Simulation summary

Rb₄BeP₂ (space group R3̄m, no. 166), (112̄0) facet, 5.7 Å thick layer by DFT-PBEsol → surface energy 0.2 J/m2